First-principles data

Formula; Symmetry; Functional; Result
Ra3SiO5; I4/mcm, #140; r2SCAN + SOC; "spin splitting ΔE_VB 0.00 meV; valence-band spin-splitting coefficient α 0.00 eV Å; magnitude of the conduction-band spin splitting 0.00 meV; conduction-band spin-splitting coefficient α 0.00 eV Å"
BAsO3; P21/c, #14; r2SCAN + SOC; "spin splitting ΔE_VB 0.00 meV; valence-band spin-splitting coefficient α 0.00 eV Å; magnitude of the conduction-band spin splitting 0.00 meV; conduction-band spin-splitting coefficient α 0.00 eV Å"
KAtCl4; I4/mcm, #140; r2SCAN + SOC; "spin splitting ΔE_VB 0.00 meV; valence-band spin-splitting coefficient α 0.00 eV Å; magnitude of the conduction-band spin splitting 0.00 meV; conduction-band spin-splitting coefficient α 0.00 eV Å"
C4H10N16O8; P-1; r2SCAN + SOC; "spin splitting ΔE_VB 0.00 meV; valence-band spin-splitting coefficient α 0.00 eV Å; magnitude of the conduction-band spin splitting 0.00 meV; conduction-band spin-splitting coefficient α 0.00 eV Å"
NaSbTeSe; R3m, #160; r2SCAN + SOC; "spin splitting ΔE_VB 83 meV; magnitude of the conduction-band spin splitting 18 meV; conduction-band spin-splitting coefficient α 0.75 eV Å"
RbLaZnS3; Cmcm; r2SCAN + SOC; "spin splitting ΔE_VB 0.00 meV; valence-band spin-splitting coefficient α 0.00 eV Å; magnitude of the conduction-band spin splitting 0.00 meV; conduction-band spin-splitting coefficient α 0.00 eV Å"
BaAg2SiTe2Se2; C2, #5; r2SCAN + SOC; "spin splitting ΔE_VB 1 meV; valence-band spin-splitting coefficient α 0.15 eV Å; magnitude of the conduction-band spin splitting 6 meV; conduction-band spin-splitting coefficient α 0.25 eV Å"
Na2BeF4; P21/c, #14; r2SCAN + SOC; "spin splitting ΔE_VB 0.00 meV; valence-band spin-splitting coefficient α 0.00 eV Å; magnitude of the conduction-band spin splitting 0.00 meV; conduction-band spin-splitting coefficient α 0.00 eV Å"
Hg2GeF8; C2/m, #12; r2SCAN + SOC; "spin splitting ΔE_VB 0.00 meV; valence-band spin-splitting coefficient α 0.00 eV Å; magnitude of the conduction-band spin splitting 0.00 meV; conduction-band spin-splitting coefficient α 0.00 eV Å"
InGaSe3; Cc, #9; r2SCAN + SOC; "spin splitting ΔE_VB 0.00 meV; valence-band spin-splitting coefficient α 0.15 eV Å; magnitude of the conduction-band spin splitting 0.00 meV; conduction-band spin-splitting coefficient α 0.11 eV Å"
C13H5F5O2; P21, #4; r2SCAN + SOC; "spin splitting ΔE_VB 0.00 meV; magnitude of the conduction-band spin splitting 0.00 meV"
K2CaCdP2; Ibam, #72; r2SCAN + SOC; "spin splitting ΔE_VB 0.00 meV; valence-band spin-splitting coefficient α 0.00 eV Å; magnitude of the conduction-band spin splitting 0.00 meV; conduction-band spin-splitting coefficient α 0.00 eV Å"
α-ZnSO4; -; r2SCAN + SOC; "spin splitting ΔE_VB 0.00 meV; valence-band spin-splitting coefficient α 0.00 eV Å; magnitude of the conduction-band spin splitting 0.00 meV; conduction-band spin-splitting coefficient α 0.00 eV Å"
Mg2In2Se4S; P-3m1, #164; r2SCAN + SOC; "spin splitting ΔE_VB 0.00 meV; valence-band spin-splitting coefficient α 0.00 eV Å; magnitude of the conduction-band spin splitting 0.00 meV; conduction-band spin-splitting coefficient α 0.00 eV Å"
TlAgB2Cl8; R-3, #148; r2SCAN + SOC; "spin splitting ΔE_VB 0.00 meV; valence-band spin-splitting coefficient α 0.00 eV Å; magnitude of the conduction-band spin splitting 0.00 meV; conduction-band spin-splitting coefficient α 0.00 eV Å"
BaMgSbF7; P21/c, #14; r2SCAN + SOC; "spin splitting ΔE_VB 0.00 meV; valence-band spin-splitting coefficient α 0.00 eV Å; magnitude of the conduction-band spin splitting 0.00 meV; conduction-band spin-splitting coefficient α 0.00 eV Å"
RbGe3NbO9; P-6c2; r2SCAN + SOC; "spin splitting ΔE_VB 0.00 meV; magnitude of the conduction-band spin splitting 0.00 meV"
MgZr(BO3)2; R-3, #148; r2SCAN + SOC; "spin splitting ΔE_VB 0.00 meV; valence-band spin-splitting coefficient α 0.00 eV Å; magnitude of the conduction-band spin splitting 0.00 meV; conduction-band spin-splitting coefficient α 0.00 eV Å"
CsRbGeBr4; I4mm, #107; r2SCAN + SOC; "spin splitting ΔE_VB 0.00 meV; valence-band spin-splitting coefficient α 0.13 eV Å; magnitude of the conduction-band spin splitting 0.00 meV; conduction-band spin-splitting coefficient α 0.13 eV Å"
Cs3La3CeS8; R-3m, #166; r2SCAN + SOC; "spin splitting ΔE_VB 0.00 meV; valence-band spin-splitting coefficient α 0.00 eV Å; magnitude of the conduction-band spin splitting 0.00 meV; conduction-band spin-splitting coefficient α 0.00 eV Å"
Sr2Ca3As4; P21/c, #14; r2SCAN + SOC; "spin splitting ΔE_VB 0.00 meV; valence-band spin-splitting coefficient α 0.00 eV Å; magnitude of the conduction-band spin splitting 0.00 meV; conduction-band spin-splitting coefficient α 0.00 eV Å"
Cs3CaHg2Cl9; P-3m1; r2SCAN + SOC; "spin splitting ΔE_VB 0.00 meV; valence-band spin-splitting coefficient α 0.00 eV Å; magnitude of the conduction-band spin splitting 0.00 meV; conduction-band spin-splitting coefficient α 0.00 eV Å"
SrC2; C2/m; r2SCAN + SOC; "spin splitting ΔE_VB 0.00 meV; valence-band spin-splitting coefficient α 0.00 eV Å; magnitude of the conduction-band spin splitting 0.00 meV; conduction-band spin-splitting coefficient α 0.00 eV Å"
RbCa2Ta3O10; P4/mmm, #123; r2SCAN + SOC; "spin splitting ΔE_VB 0.00 meV; valence-band spin-splitting coefficient α 0.00 eV Å; magnitude of the conduction-band spin splitting 0.00 meV; conduction-band spin-splitting coefficient α 0.00 eV Å"